Computed values

EAM (force field) run on Ta2WMoAl12 in Pmmm, +3% shear strain between [001] and [010] finished: stress in shear = 1.085 GPa